Calculated properties

triclinic Mo4Se6TeS (P1, no. 1) / r2SCAN+D3(BJ) / near-Fermi-level density of states (DOS, window half-width ≈ 0.4 eV): 0.252 states/eV per atom
tetragonal B2PAs (I-42d, no. 122), -0.8% [001] uniaxial strain / PET-MAD-S 1.6 (machine-learned potential) / volume: 13 Å^3/atom
orthorhombic Al2In3AsSb4 (Imm2, no. 44) / HSE06 / calculated minimum vertical band gap: 0.756 eV / 50th-percentile optical transition energy: 3.851 eV
rhombohedral ZnHgMg3S5 (R3m, no. 160), (11-20) in-plane biaxial strain of +1% / r²SCAN / elastic strain energy: 1.403 meV/atom / average in-plane stress (tensile positive): 1.031 GPa
rhombohedral SnCdNa2Cl6 (R3, no. 146) / rMGGAC / reciprocal of the direction-averaged inverse hole effective mass: 1.670 m_e
rhombohedral HgSrS2O8 (R-3, no. 148) / PBEsol / c33: 68.12 GPa / c44: 17.58 GPa / Poisson's ratio (Voigt–Reuss–Hill average): 0.357 / polycrystalline P-wave velocity: 4.072 km/s / transverse acoustic velocity vT in polycrystalline form: 1.919 km/s / θD^el: 275.4 K
orthorhombic Al2In2PAs3 (Cmmm, no. 65), under an applied pressure of 8 GPa / r²SCAN / near-Fermi-level density of states (DOS, window half-width ≈ 0.2 eV): 0.411 states/eV per atom
tetragonal In3Ni4Ti (I4/mmm, no. 139) / PBEsol / near-Fermi-level density of states (DOS, window half-width ≈ 0.2 eV): 0.433 states/eV per atom
rhombohedral Si3Ta2C2N3 (R3m, no. 160), under an applied pressure of 16 GPa / PBEsol / volume: 9 Å^3/atom
orthorhombic CoFeBaP2 (F222, no. 22) / r²SCAN / calculated density: 5.916 g/cm³ / mean nearest-neighbour distance: 2.407 Å / lattice parameter a: 5.292 Å / unit-cell parameter b: 12.59 Å / lattice parameter c: 15.88 Å
orthorhombic Ca2Sr2NaB3N6 (Fmmm, no. 69) / revTPSS / reciprocal of the direction-averaged inverse hole effective mass: 0.771 m_e
Zr2NbReS8 (Imm2), +1.5% uniaxial strain along [001] / rVV10 / near-Fermi-level density of states (DOS, window half-width ≈ 0.4 eV): 0.308 states/eV per atom / elastic strain energy: 1.677 meV/atom / stress along the uniaxial loading direction (positive for tension): 1.799 GPa
orthorhombic MoLuN3 (Ama2, no. 40) / PET-OMAD-S (machine-learned potential) / K0: 117 GPa
orthorhombic Pd3PtNb2 (Pmm2, no. 25) / r²SCAN / heat of formation: -0.5 eV/atom
triclinic C14H18Br2At2N2 (P-1, no. 2), under an applied pressure of 4.5 GPa / r2SCAN+rVV10 / calculated E_gap: 2.2 eV
tetragonal Rh3Hf2 (I4/mmm, no. 139) / r²SCAN (remark: doubtful: it includes the strain energy of another functional's geometry) / heat of formation: -0.8 eV/atom
trigonal RhLiNa2H6 (P-3m1, no. 164) / r2SCANh / volume: 11 Å^3/atom
triclinic Rh2FeSe4 (P-1, no. 2) / PBEsol / net magnetic moment μ: 0.0 μB per atom
hexagonal LaCsTe2 (P6_3/mmc, no. 194) / PBEsol+SOC / calculated minimum vertical band gap: 1.720 eV
monoclinic Pt2NiFe9Mn3 (Cm, no. 8) / r²SCAN / near-Fermi-level density of states (DOS, window half-width ≈ 0.4 eV): 0.725 states/eV per atom / near-EF spin polarization: -55.76 % / maximum atom-resolved spin moment: 3.663 μ_B
SrCuH4 (I4/mcm) / SevenNet-0 (machine-learned potential) (remark: without LO-TO splitting) / ω_max(Γ): 1561 cm⁻¹
hexagonal V2CO (P6_3/mmc, no. 194) / PBEsol / near-Fermi-level density of states (DOS, window half-width ≈ 0.2 eV): 0.630 states/eV per atom / Voigt–Reuss–Hill shear modulus: 115.8 GPa / Young's modulus (Voigt–Reuss–Hill average): 304.4 GPa / c11: 444.9 GPa / c12: 177.8 GPa / c13: 188.9 GPa
Ba2Mg4Ni2ZnCd (P4mm) / r2SCAN+rVV10 (remark: doubtful) / near-Fermi-level density of states (DOS, window half-width ≈ 0.4 eV): 0.629 states/eV per atom
tetragonal GaPtLaN (P4/nmm, no. 129) / r²SCAN / heat of formation: -1.2 eV/atom
tetragonal Pd6FeHf (P4/mmm, no. 123), (001) in-plane biaxial strain of -0.8% / HSE12s / near-Fermi-level density of states (DOS, window half-width ≈ 0.2 eV): 0.183 states/eV per atom / near-EF spin polarization: 3.55 % / maximum atom-resolved spin moment: 4.088 μ_B
orthorhombic GaAg7 (Fmmm, no. 69) / MACE-MPA-0 (machine-learned potential) / frequency of the lowest Γ-point optical mode (negative values denote imaginary frequencies): 53.80 cm⁻¹
monoclinic Pt3SnS8 (C2/m, no. 12), +2.4% biaxial strain parallel to (100), zero out-of-plane strain / rev-vdW-DF2 / reciprocal of the direction-averaged inverse hole effective mass: 0.829 m_e / elastic strain energy: 14.89 meV/atom / average in-plane stress (tensile positive): 4.983 GPa
monoclinic BiAu3Te4 (C2/m, no. 12), cell parameters taken from Ag3BiTe4 / r²SCAN / near-Fermi-level density of states (DOS, window half-width ≈ 0.2 eV): 0.320 states/eV per atom
Sr2NbN3 (C2/c), +1% biaxial strain in the (001) plane / PBEsol / volume: 18 Å^3/atom
orthorhombic LiAgBaSe2 (Cmme, no. 67) / HSE06 (remark: doubtful) / reciprocal of the direction-averaged inverse hole effective mass: 0.699 m_e
MgPb2Sn3Te5Se (Cm) / PET-MAD-S 1.6 (machine-learned potential) / volume: 32 Å^3/atom
orthorhombic Au2Cs4AsP (Amm2, no. 38) / PET-OMat-S (machine-learned potential) / heat of formation: -0.5 eV/atom